With r2SCAN, we obtain for titanium orthosilicate (TiSiO₄) (F4̄3m) (remark: doubtful) a direction-averaged hole mass m_h (harmonic mean) of 1.657 m_0.
Calculations on CoPt5Si3 (I-4m2) with LDA (remark: doubtful: it includes the strain energy of another functional's geometry) yield a formation energy of -0.68 eV per atom.
Calculations on CoAu₆Al (P4/mmm) with PET-OMat-S (machine-learned potential) (remark: not the ground state) yield a formation energy of -0.01 eV per atom.
With HSE06+D3, we obtain for germanium tetrafluoride (GeF₄) (C2/c) a crystallographic density D_x of 3.151 g/cm³, a mean nearest-neighbour (NN) spacing of 1.690 Å, a β (conventional cell) of 117.0 degrees and an avg. NN distance at the Ge site (4 neighbors) of 1.690 Å. When GeF4 (phase not stated) is measured, the density is 3.148 g/cm³ (78 K).